Calculated properties

According to r2SCAN, a Se dopant on a Ga site in orthorhombic lanthanum gallate [Pnma, #62] (1 out of 8) has a total magnetic moment per cell of 1 Bohr magnetons and a largest atomic spin magnetic moment of 0.318 Bohr magnetons.

According to BEEF-vdW, a neutral Cl vacancy in tetragonal BeCu₂Cl₄ [I4̄2m, #121] (35 atoms per supercell) has a total magnetic moment per cell of 0.998 Bohr magnetons and a largest atomic spin magnetic moment of 0.133 Bohr magnetons.

According to PBEsol, a P dopant on a Bi site in monoclinic BaLaNiBiO₆ [Cm, #8] (1 out of 4) (remark: doubtful: the moment doesn't fit the electron count, so bands are partly filled on this k-mesh) has a total magnetic moment per cell of 2.584 Bohr magnetons and a largest atomic spin magnetic moment of 0.742 Bohr magnetons.

According to PBEsol, a C dopant on a N site (site 2 of 7) in rhombohedral Al₃B₄N₇ [R3m, #160] (4.76% C substitution) (remark: doubtful) has a total magnetic moment per cell of 0.337 Bohr magnetons and a largest atomic spin magnetic moment of 0.077 Bohr magnetons.

According to PBEsol, a Pb dopant on a Na site (site 1 of 3) in trigonal Na₂UF₆ [P3̄, #147] (1 out of 8) has a total magnetic moment per cell of 9 Bohr magnetons and a largest atomic spin magnetic moment of 1.928 Bohr magnetons.

At the BEEF-vdW level, Sr substituting for Y in YGaN2 [P3m1] (1 in 9) shows a total magnetic moment per cell of 1 Bohr magnetons and a largest atomic spin magnetic moment of 0.506 Bohr magnetons.

At the PBEsol+SOC level, a neutral Ru vacancy in rhombohedral RuAgF₆ [R3̄, #148] (32 atoms per supercell) shows a total magnetic moment per cell of 7.94 Bohr magnetons, a largest atomic spin magnetic moment of 1.884 Bohr magnetons and a maximum magnitude of the site-projected orbital moment of 0.037 Bohr magnetons.

At the BLYP level, a Hf dopant on a Sc site in wolframite-type scandium niobate (1 out of 4) shows a total magnetic moment per cell of 0.983 Bohr magnetons and a largest atomic spin magnetic moment of 0.461 Bohr magnetons.

According to PBEsol, a neutral Ba vacancy (8-fold site) in BaBr2F8 [I-4] (44-atom cell) has a total magnetic moment per cell of 2 Bohr magnetons and a largest atomic spin magnetic moment of 0.073 Bohr magnetons.

At the r2SCAN+rVV10 level, a neutral Pt vacancy (site 1 of 2) in monoclinic MoVPt₂Se₈ [P2, #3] (24 atoms per supercell) shows a total magnetic moment per cell of 0.004 Bohr magnetons and a largest atomic spin magnetic moment of 0.478 Bohr magnetons.

At the PBEsol+SOC level, a Ti dopant on a vanadium site in scheelite-type yttrium orthovanadate (1 out of 4) shows a total magnetic moment per cell of 0.997 Bohr magnetons, a largest atomic spin magnetic moment of 0.144 Bohr magnetons and a maximum magnitude of the site-projected orbital moment of 0.001 Bohr magnetons.

At the PBEsol level, a Bi dopant on a S site in orthorhombic MgCdSSe [Pmc2₁, #26] (1 out of 8) shows a total magnetic moment per cell of 1 Bohr magnetons and a largest atomic spin magnetic moment of 0.300 Bohr magnetons.

At the r2SCAN+rVV10 level, a neutral O vacancy (2-fold site) in orthorhombic ScNiAlO₄ [Imma, #74] (28 atoms per supercell) (remark: not the ground state) shows a total magnetic moment per cell of 8 Bohr magnetons and a largest atomic spin magnetic moment of 1.667 Bohr magnetons.

According to HSE06, a Ca dopant on a La site in lanthanum stannate pyrochlore (1 out of 8) (remark: doubtful) has a total magnetic moment per cell of 1 Bohr magnetons.

At the r2SCAN+rVV10 level, neutral Sc on the Cr site (site 2 of 2) in rhombohedral ScVCr₂O₆ [R3, #146] (40 atoms per supercell) shows a total magnetic moment per cell of 13 Bohr magnetons and a largest atomic spin magnetic moment of 2.518 Bohr magnetons.

According to r2SCAN, the neutral I self-interstitial in tetragonal Li₂TlI₃ [P4̄m2, #115] (48 atoms per supercell) has a total magnetic moment per cell of 1 Bohr magnetons and a largest atomic spin magnetic moment of 0.313 Bohr magnetons.

At the r2SCAN level, a S dopant on a Cl site in monoclinic ZnN₄H₈Cl₂ [C2/m, #12] (1 out of 6) (remark: doubtful: the cell isn't fully relaxed) shows a total magnetic moment per cell of 1 Bohr magnetons and a largest atomic spin magnetic moment of 0.648 Bohr magnetons.

According to PBEsol+D3(BJ), a Sb dopant on a S site (site 4 of 4) in rhombohedral MgCd₅S₆ [R3, #146] (16.7% Sb substitution) (remark: doubtful: the moment doesn't fit the electron count, so bands are partly filled on this k-mesh) has a total magnetic moment per cell of 0.605 Bohr magnetons and a largest atomic spin magnetic moment of 0.143 Bohr magnetons.

At the r2SCAN+D3(BJ) level, Mo substituting for Nb in NbSe2Cl2 [P-1] (1 in 6) shows a total magnetic moment per cell of 1 Bohr magnetons and a largest atomic spin magnetic moment of 0.919 Bohr magnetons.

According to PBEsol, a neutral O vacancy (next to 1 Nb) in tetragonal La₂NbO₅ [I4/m, #87] (32 atoms per supercell) (remark: doubtful: the moment doesn't fit the electron count, so bands are partly filled on this k-mesh) has a total magnetic moment per cell of 0.500 Bohr magnetons and a largest atomic spin magnetic moment of 0.104 Bohr magnetons.

According to HSE06, Sb substituting for Se (next to 4 Zn) in CdZn3Se4 [P-4m2] (1 in 16) (remark: doubtful: the k-mesh, or the interpolation on it, may be too coarse) has a total magnetic moment per cell of 1 Bohr magnetons and a largest atomic spin magnetic moment of 0.410 Bohr magnetons.

According to PBEsol, a Ge dopant on a Se site in wurtzite magnesium selenide (1 out of 24) has a total magnetic moment per cell of 2 Bohr magnetons and a largest atomic spin magnetic moment of 0.668 Bohr magnetons.

According to r2SCAN, a Sb dopant on a Cr site (site 2 of 2) in monoclinic RbCrCl₃ [C2/c, #15] (1 out of 8) (remark: not the ground state) has a total magnetic moment per cell of 29 Bohr magnetons and a largest atomic spin magnetic moment of 3.578 Bohr magnetons.

At the OFR2 level, a Na dopant on a Sc site in scheelite scandium vanadate (1 out of 4) shows a total magnetic moment per cell of 0.002 Bohr magnetons and a largest atomic spin magnetic moment of 0.004 Bohr magnetons.

At the LDA level, C substituting for N (next to 2 In and 4 Sc) in Sc3InN4 [I4/mmm] (12.5% C) (remark: doubtful) shows a total magnetic moment per cell of 0.163 Bohr magnetons and a largest atomic spin magnetic moment of 0.076 Bohr magnetons.

At the r2SCAN+rVV10 level, a neutral Hf-on-Sr antisite in Sr2HfTiO6 [C2/m] (30-atom cell) shows a total magnetic moment per cell of 2 Bohr magnetons and a largest atomic spin magnetic moment of 0.672 Bohr magnetons.

At the PBEsol level, a neutral vanadium vacancy in monoclinic MgVSiO₅ [Cc, #9] (32 atoms per supercell) shows a total magnetic moment per cell of 1 Bohr magnetons and a largest atomic spin magnetic moment of 0.414 Bohr magnetons.

According to PBEsol, Sb substituting for Ti in AgCrTiS4 [I212121] (1 in 4) (remark: doubtful) has a total magnetic moment per cell of 11 Bohr magnetons.

At the r2SCAN+rVV10 level, a neutral Br vacancy in tetragonal Tl₂MnCl₂Br₄ [I4/mmm, #139] (36 atoms per supercell) shows a total magnetic moment per cell of 13 Bohr magnetons and a largest atomic spin magnetic moment of 3.682 Bohr magnetons.

According to PBEsol+SOC, Pb substituting for Cr in Ca2CrTaO6 [C2/m] (1 in 4) (remark: not the ground state; doubtful: the moment doesn't fit the electron count, so bands are partly filled on this k-mesh) has a total magnetic moment per cell of 9.101 Bohr magnetons, a largest atomic spin magnetic moment of 2.717 Bohr magnetons and a maximum magnitude of the site-projected orbital moment of 0.051 Bohr magnetons.

According to PBEsol, a neutral Rb vacancy in tetragonal Rb₂PtH₄ [P4₂/mnm, #136] (56 atoms per supercell) has a total magnetic moment per cell of 1 Bohr magnetons and a largest atomic spin magnetic moment of 0.069 Bohr magnetons.

At the r2SCAN level, a Mn dopant on a Si site (site 1 of 2) in beta-B₃Si (1 out of 16) shows a total magnetic moment per cell of 3 Bohr magnetons and a largest atomic spin magnetic moment of 3.259 Bohr magnetons.